Crystal  Space group  Method  Bulk modulus [GPa]
orthorhombic CdZn4SeTe4  #44  GGA-PBEsol  51